According to optB88-vdW, Zr3HfCu2 (P4/mmm) has an average DOS within approximately ±0.2 eV of the Fermi level of 1.051 states/eV per atom.

According to HSE06, TaMoRuPt (Pmmm) has an average DOS within approximately ±0.2 eV of the Fermi level of 0.588 states/eV per atom and a Fermi-surface average of vF of 6.660 10⁵ m/s.

At the rev-vdW-DF2 level, MoSi2-type Ti₂Pd shows an average DOS within approximately ±0.2 eV of the Fermi level of 0.638 states/eV per atom and a Fermi-surface average of vF of 4.069 10⁵ m/s.

At the PBEsol level, BaAu₂Ga₂ (I4/mmm) shows an average DOS within approximately ±0.2 eV of the Fermi level of 0.570 states/eV per atom, a polycrystalline shear modulus in the Voigt-Reuss-Hill approximation of 19.37 GPa, an E_VRH of 53.28 GPa, a C11 of 113.6 GPa, a C12 of 39.58 GPa and a C13 of 61.88 GPa.